According to GGA-PBEsol, B4CO4 (I-4, no. 82) has a lowest optical phonon frequency at Γ (imaginary shown as negative) of 474.3 cm^-1, a relative permittivity ε_r (electronic contribution, averaged over directions) of 3.817, a mean κ_lat (T = 300 K) of 150.8 W/m·K, a 300 K lattice thermal conductivity (LTC) transverse to the c axis of 152.2 W/m·K, a Tr(κ_L)/3 at 300 K with zero isotopic mass variance of 160.8 W/m·K and a directionally averaged long-wavelength refractive index of 1.954.
At the SevenNet-0 (machine-learned potential) level, Nb2CuC (R-3m, no. 166) shows a lowest optical phonon frequency at Γ (imaginary shown as negative) of 109.2 cm^-1.
At the r²SCAN level, K2AsF5 (I4mm, no. 107) shows a lowest optical phonon frequency at Γ (imaginary shown as negative) of 65.10 cm^-1.
At the MACE-MPA-0 (machine-learned potential) level, Co2C (Pnnm, no. 58) (+2.4% uniaxial strain along [100]) shows a lowest optical phonon frequency at Γ (imaginary shown as negative) of 85.06 cm^-1.
According to r²SCAN, TiGeSi2O8 (Immm, no. 71) (+1.6% biaxial strain in the (001) plane) has a lowest optical phonon frequency at Γ (imaginary shown as negative) of 126.8 cm^-1, a relative permittivity ε_r (electronic contribution, averaged over directions) of 4.446 and a directionally averaged long-wavelength refractive index of 2.109.
According to GGA-PBEsol, Al2BAs3 (P3m1, no. 156) (at 3 GPa) has a lowest optical phonon frequency at Γ (imaginary shown as negative) of 56.96 cm^-1, a mean κ_lat (T = 300 K) of 31.09 W/m·K, a 300 K lattice thermal conductivity (LTC) transverse to the c axis of 34.18 W/m·K, a c-axis lattice thermal conductivity at 300 K of 24.91 W/m·K and a Tr(κ_L)/3 at 300 K with zero isotopic mass variance of 31.29 W/m·K.
According to SevenNet-0 (machine-learned potential), Ti7InN2 (Fm-3m, no. 225) has a lowest optical phonon frequency at Γ (imaginary shown as negative) of 93.55 cm^-1.
At the r²SCAN level, Ni4Au (R-3m) shows a lowest optical phonon frequency at Γ (imaginary shown as negative) of 54.12 cm^-1.
At the r2SCAN+D3(BJ) level, H (Pa-3, no. 205) (remark: doubtful: two programs disagree under rVV10) shows a lowest optical phonon frequency at Γ (imaginary shown as negative) of 44.70 cm^-1.
At the r²SCAN level, CsRbSn2O3 (R-3m, no. 166) (at 6 GPa) shows a lowest optical phonon frequency at Γ (imaginary shown as negative) of 78.91 cm^-1.
At the PET-OMAD-S (machine-learned potential) level, Ti2Ru3IrAl2 (P4/mmm, no. 123) shows a lowest optical phonon frequency at Γ (imaginary shown as negative) of 79.34 cm^-1.
At the r²SCAN level, TaAu (P4/nmm, no. 129) (-2.4% uniaxial strain along [100]) shows a lowest optical phonon frequency at Γ (imaginary shown as negative) of 44.75 cm^-1.
At the SevenNet-l3i5 (machine-learned potential) level, CuNiGaAl (P4mm) (remark: doubtful: it relaxed to a cell whose proportions differ from the given one's by over 8%) shows a lowest optical phonon frequency at Γ (imaginary shown as negative) of 98.70 cm^-1.
According to HISS+SOC, WAl3 (Pm-3m) has a lowest optical phonon frequency at Γ (imaginary shown as negative) of 193.4 cm^-1.
According to GGA-PBEsol, C49 TiSi2 (Cmcm, no. 63) (+4.5% uniaxial strain along [001], other dimensions held) has a lowest optical phonon frequency at Γ (imaginary shown as negative) of 182.3 cm^-1.
According to GFN1-xTB (tight binding), r-BN (+1% biaxial strain in the (0001) plane) has a lowest optical phonon frequency at Γ (imaginary shown as negative) of 645.1 cm^-1.